compound & system & functional & ECN of Ti & average first-shell bond length of Ti [Å] & ECN of Zr & average first-shell bond length of Zr [Å] & ECN of O & average first-shell bond length of O [Å] \\
\hline
polar orthorhombic (Pca21) ZrO2 with Ti on 12.5% of the cation sites & (001) film at -2% biaxial strain, one quasi-random Zr28Ti4O64 cell & r²SCAN+rVV10 & 6.3 & 2.018 & 6.8 & 2.127 & 3.4 & 2.108 \\